Calculated properties

* GaAs model cluster Ga(OH)2(H2O)-AsH2 at the third transition state of its gallium–arsenic bond cleavage by HF in aqueous medium, 6 further explicit waters, etchant at 1 mol/L, a path on which the metal first binds the new group; at this point: Ga-As breaks: B3LYP-D4/C-PCM Ga(central)–As(leaving) bond length 3.041 angstrom, unsigned wavenumber of the imaginary mode 37 cm^-1